formula & symmetry & functional & remark & minimum optical phonon frequency ω_min at the Γ point (imaginary modes negative) [cm^-1] \\
\hline
BaTiAs2O8 & C2/m & PBEsol & - & 31.59 \\
InBiO2 & P6_3/mmc & BEEF-vdW & - & 35.18 \\
In2Ga5P7 & R3m & PBEsol & - & 37.24 \\
MnAg8 & I4/mmm & r2SCAN & not the ground state & 86.06 \\